Calculated properties

An In atom (bonded to 5 O; 3.96 Å from the defect) at interstitial H (charge -1; as a hydroxyl; nearest metals In at 2.5 Å, Zn at 2.6 Å, In at 2.8 Å, Zn at 2.8 Å and Zn at 2.8 Å) in amorphous InGaZnO4 of low density (4.75 g/cm³) was studied in HSE06 on r2SCAN geometries (remark: such values missed their lab check, which had only other elements; a learned potential made the glass; metals trap two of the electrons, and in HSE06 such forms are almost never as stable as charge +1; includes a lasting rearrangement of the glass), where its quadrupole coupling constant C_Q of ¹¹⁵In equals -134 MHz.
An In atom (bonded to 6 O; 3.63 Å from the defect) at interstitial H (charge +1; as a hydroxyl; nearest metals In at 2.5 Å, In at 2.6 Å, Zn at 2.8 Å, In at 3.1 Å and Ga at 3.3 Å) in amorphous mixed oxide of indium, gallium and zinc in the atomic proportions 10:1:1 was studied in r2SCAN meta-GGA (remark: such values missed their lab check, which had only other elements; a learned potential made the glass), where its quadrupole coupling constant C_Q of ¹¹⁵In equals 206 MHz and its asymmetry parameter η of the electric field gradient tensor equals 0.53.
Within LAK on r2SCAN geometries, an In atom (bonded to 6 O at 2.11 to 2.24 Å) in a-In2O3 (sample 3, generated by quenching, no defect introduced) (remark: such values missed their lab check, which had only other elements; a learned potential made the glass) is found to have a quadrupole coupling constant C_Q of ¹¹⁵In of 103 MHz.
Within r2SCAN meta-GGA, an In atom (bonded to 5 O; to 6 O without the defect; 2.04 Å from the defect) at an O vacancy (charge 0; the missing O was bonded to 1 In and 2 Ga; nearest metals Ga at 1.6 Å, Ga at 1.9 Å, In at 2.0 Å, Ga at 3.2 Å and In at 3.2 Å) in a-InGaO (In:Ga = 3:1) (remark: such values missed their lab check, which had only other elements; a learned potential made the glass; the sign means little, as η is near 1) is found to have a quadrupole coupling constant C_Q of ¹¹⁵In of 59 MHz and an asymmetry parameter η of the electric field gradient tensor of 0.91.